DFT results

Li4AgCl5 (R3m), uniaxial strain ε = +2% along [1-100]; DFT (r2SCAN); calculated band gap: 3.20 eV
LaRh2B2C (I4/mmm); PBEsol+DMFT; largest lasting moment of a d shell in the paramagnet: 0.055 μB; largest instantaneous moment of a d shell: 1.233 μB; mass enhancement of the quasiparticles: 1.060